Simulation summary

Task: estimate the hybrid DFT (HSE06) result for Se on N's site in wurtzite AlN (space group P63mc) (charge 0, spin 1/2, about Cs symmetry, nucleus: Se with 4 Al at 2.28 to 2.36 Å, part of the defect, 2.36 Å from the atom with the most spin) (remark: the isotropic part lacks core polarization; in a test radical the isotropic part was over 25% off the all-electron value).
Answer: isotropic ⁷⁷Se hyperfine coupling a -3.77 MHz and axial ⁷⁷Se hyperfine coupling b (A∥ = a + 2b) 0.31 MHz

Task: estimate the DFT (PBEsol) result for AlAs (space group No. 216) (under hydrostatic tension).
Answer: hydrostatic tensile stress (at 12% mean linear strain) 11.5 GPa, hydrostatic tensile stress (at 14% mean linear strain) 11.8 GPa, hydrostatic tensile stress (at 16% mean linear strain) 11.8 GPa, hydrostatic tensile stress (at 18% mean linear strain) 11.6 GPa and hydrostatic tensile stress (at 20% mean linear strain) 11.4 GPa

Q: What does DFT-LDA give for Gd-doped rutile TiO2 with 1 Gd replacing Ti and 1 interstitial H per 16 formula units (minimum-energy configuration among those examined, no residual stress, sp. gr. P1, rutile parent-cell axes (a ≤ b)) (remark: the same calculation in r2SCAN+rVV10 missed its lab check; the rutile cell can't hold a distortion that may lower it; the cell is polar, so this may be a frozen ferroelectric's response; undoped rutile TiO2 comes out much too soft)?
A: The soft-mode frequency along a is 158 cm-1, the soft-mode frequency along b is 95 cm-1, the soft-mode frequency along c is 77 cm-1, the soft-mode share of the ionic permittivity along a is 0.24, the soft-mode share of the ionic permittivity along b is 0.13 and the soft-mode share of the ionic permittivity along c is 0.15.

Task: estimate the hybrid DFT (HSE06) result for B on Si's site next to Mg on Si's site in 4H-SiC (space group P63mc) (4H polytype, charge -1, spin 1, on the quasi-cubic site of Si and the quasi-cubic site of Si, about C1 symmetry, nucleus: C with 3 Si at 1.83 Å and 1 Mg at 2.09 Å, 3.6 Å from the atom with the most spin) (remark: the ground state is unsure).
Answer: isotropic ¹³C hyperfine coupling a 6.70 MHz, axial ¹³C hyperfine coupling b (A∥ = a + 2b) 5.30 MHz, net spin on the atom (in its Voronoi cell) 0.108 electrons, net s spin on the atom (in its PAW sphere) 0.004 electrons and net p spin on the atom (in its PAW sphere) 0.061 electrons

Task: estimate the DFT (r2SCAN) result for the recoil ejection of O from the surface of fluorinated (-111) surface of monoclinic HfO2 with 18.3 fluorine atoms per square nanometer (O atom 1.84 Å below the topmost atom, with 3 O-Hf bonds to the surface, recoil along the outward surface normal, 1.31 nm² cell, 0 K) (remark: not checked against measurements).
Answer: frozen-atom removal energy (to take neutral O far away with every atom frozen) 9.90 eV

Task: estimate the HISS + one-dimensional multiphonon theory with HSE06 coupling result for a defect pair of a C-on-O substitution and an As-on-Si substitution in quartz (O2Si) (space group No. 154) (total magnetization (μB): 1 for q = +2, 0 for q = +1) (remark: it has rearranged away from the named sites; the same atoms are lower as another defect; the repulsion is overstated; such values missed their lab check badly, and real capture can be far faster).
Answer: direct multiphonon capture cross-section at 300 K (hole capture at charge +1) 4.4e-24 cm²

Q: What does LAK on r2SCAN geometries give for an O atom (bonded to 1 In, 1 Ga and 2 Zn; 3.90 Å from the defect) at interstitial H (charge +1; as a hydroxyl; nearest metals Zn at 2.6 Å, Ga at 2.8 Å, In at 2.8 Å, In at 2.8 Å and Ga at 2.9 Å) in a-In–Ga–Zn–O with cation ratio In:Ga:Zn = 2:1:3 (remark: such values missed their lab check; a learned potential made the glass; includes a lasting rearrangement of the glass)?
A: The quadrupole coupling C_Q of ¹⁷O is 1.63 MHz.

Task: estimate the LC-ωPBE-D3(BJ)/SMD//B3LYP-D4 with no outer waters result for the aqueous conversion of [TiO(C2H3O2)2(OH)2]²⁻ (distorted octahedral, singlet, ligand bound by 3 carboxyl O) to [TiO(C2H3O2)2(OH)2]²⁻ (square pyramidal, singlet, ligand bound by 2 carboxyl O) (ligand, in any protonation state: acetate) (remark: not checked against measurements).
Answer: standard Gibbs energy change at 25 °C 1.1 kJ/mol

Task: estimate the DFT (r2SCAN) result for a Ga atom (neighbours O at 1.83, 1.90 and 1.91 Å; H at 1.52 Å; nearest metal Zn at 2.85 Å; 1.52 Å from the defect) at an O vacancy holding one H (charge -1; as H on metal; the missing O was bonded to 1 In, 1 Ga and 1 Zn; nearest metals Zn at 1.7 Å, In at 1.9 Å, Ga at 2.3 Å, Ga at 2.6 Å and Ga at 3.1 Å) in amorphous InGaZnO4 (remark: not checked against measurements; a learned potential made the glass; it may ionize in a larger cell; metals trap two of the electrons, and in HSE06 such forms are almost never as stable as charge +1; without the cell's charged background, about 0.2 eV higher per unit of positive charge; with the core hole its sign may differ).
Answer: initial-state Ga 1s binding-energy shift (relative to its element's mean in the defect-free film) -0.19 eV and initial-state Ga 1s binding-energy shift (relative to the same atom without the defect) -0.18 eV

Q: What does r2SCAN+rVV10//rev-vdW-DF2 give for HCOOH* → HCOO* + H* on acac-precovered Ir(111) (1.9 acac/nm²) (1.61 nm² cell, acac: acetylacetonate) (remark: the same calculation in rev-vdW-DF2 missed its lab check on clean surfaces' barriers; the clean surface's cell may differ in width)?
A: The energy of the transition state less that on the clean surface, both relative to the gas is 0.01 eV.

Task: estimate the LC-ωPBE-D3(BJ)/SMD//B3LYP-D4 result for Sn(OH)3–OSn(OH)3 + H3O⁺(aq) (Sn–O acid hydrolysis, SnO2 cluster model) (explicit solvation by 3 extra waters, 1 molar etchant, hydrolytic mechanism) (remark: this method missed its lab check; the change with temperature is unreliable; the metal has fewer neighbors than in many solids, so may react far more easily than its film; the metal may hold too few waters; ωB97M-V's barriers on metals are below measured ones; forms with a further bridge, which can be much lower, were left out).
Answer: log10 of the Eyring rate per bond in s⁻¹ (80 °C, 1 mol/L of etchant) 5.7 and log10 of the Eyring rate per bond in s⁻¹ (160 °C, 1 mol/L of etchant) 6.8

Q: What does rev-vdW-DF2//r2SCAN+rVV10 give for the etch reaction 1/2 Y2O3(s) + 3 HCl(g) + THF(g) → YCl3(THF)(g) + 1.5 H2O(g) of crystalline Y2O3 (space group Ia-3) (remark: only r2SCAN+rVV10 has a lab check's verdict)?
A: The overall reaction energy per atom removed is -0.34 eV.

Q: What does DFT (r2SCAN) give for Ru on the Cu site at the CSL interface between Al-terminated θ-CuAl2(001) and O-terminated α-quartz SiO2(0001) (substitutional solute on the Cu sublattice at 2.1 Å from the interfacial plane, 1.08 nm² per solute, 3:5 supercell matching, rotation 15°, in-plane strain in SiO2 of 3.5% and -0.4%) (remark: not checked against measurements; an idealized interface, with no sites tried inside the SiO2; the partner has distorted)?
A: The segregation energy from a substitutional site in bulk CuAl2 (negative if bound) is -0.46 eV.

Q: What does HSE06 on r2SCAN geometries give for an O atom (bonded to 1 In and 2 Ga; 3.93 Å from the defect) at interstitial H (charge -1; as a hydroxyl; nearest metals Ga at 2.4 Å, In at 2.6 Å, Ga at 2.7 Å, Ga at 2.8 Å and Ga at 3.1 Å) in amorphous In-Ga mixed oxide with a molar In-to-Ga ratio of 1:2 (remark: such values missed their lab check; a learned potential made the glass; metals trap two of the electrons, and in HSE06 such forms are almost never as stable as charge +1; includes a lasting rearrangement of the glass)?
A: The quadrupole coupling C_Q of ¹⁷O is 3.14 MHz.

Q: What does DD-PBE0 on HSE06 geometries give for In on Si's site next to interstitial Co in diamond cubic Si (space group Fd-3m) (charge 0, spin 1, about C3v symmetry, nucleus: Si with 3 Si at 2.33 to 2.34 Å, 1 In at 2.59 Å and 1 Co at 2.80 Å, 2.8 Å from the atom with the most spin, mean of 3 alike)?
A: The net spin on the atom (in its Voronoi cell) is 0.026 electrons.

Q: What does DFT (r2SCAN) give for fluorine incorporated in place of oxygen in an amorphous Ga-Zn-O network (Ga-to-Zn ratio of 5 to 1) (on a threefold-coordinated O site with Ga neighbors at 1.82, 1.84 and 1.95 Å in the pristine host) (remark: a learned potential made the glass; not checked against measurements; one site in one model; one of its charges may have a lower form; may include the glass's own relaxation; the ion has left its site, so it's more like an interstitial near a neutral vacancy; includes a lasting rearrangement of the glass)?
A: The transition level below conduction band (+1/-1) is -0.54 eV.